Q: What does rVV10 give for lithium substituting for bismuth (LiBi) (site 2 of 2) in trigonal GeBi4Te7 [P-3m1, #164] (25% Li)?
A: The computed gap between filled and empty levels is 0.000 eV.

Q: What does RS-DDH give for Hg substituting for Tl in Tl2AlF5 [Cmcm] (1 in 8)?
A: The computed gap between filled and empty levels is 3.411 eV, the net spin moment of the cell is 1 μB and the largest spin moment on one atom is 0.438 μB.

Task: estimate the N12-SX result for the neutral chromium self-interstitial (Cr_i) in monoclinic AgCrTiS4 [P2/m, #10] (28-atom cell).
Answer: computed gap between filled and empty levels 0.000 eV, net spin moment of the cell 16 μB and largest spin moment on one atom 3.508 μB

Task: estimate the DFT-HSE06 result for chromium on a lattice site (CrGe) in trigonal germanium [P-3m1, #164] (1 in 36) (remark: doubtful: the moment doesn't fit the electron count, so bands are partly filled on this k-mesh).
Answer: computed gap between filled and empty levels 0.000 eV, net spin moment of the cell 2.747 μB and largest spin moment on one atom 3.448 μB

Q: What does r²SCAN+rVV10 give for orthorhombic In3Ga2As3Sb2 [F222, #22]?
A: The computed gap between filled and empty levels is 0.000 eV.

Q: What does DFT-HSE06 give for a neutral Tl vacancy (9-fold site) in Tl3FeCl5 [Fmmm] (36-atom cell)?
A: The computed gap between filled and empty levels is 0.000 eV and the net spin moment of the cell is 17 μB.

Task: estimate the BEEF-vdW result for zinc substituting for gallium (ZnGa) (site 1 of 3) in monoclinic In4Ga3AlSb8 [Pm, #6] (1 in 6).
Answer: computed gap between filled and empty levels 0.000 eV

Q: What does DFT-HSE06 give for a neutral B interstitial in NaSr4B3N6 [Im-3m] (28-atom cell)?
A: The computed gap between filled and empty levels is 1.416 eV, the net spin moment of the cell is 1 μB and the largest spin moment on one atom is 0.086 μB.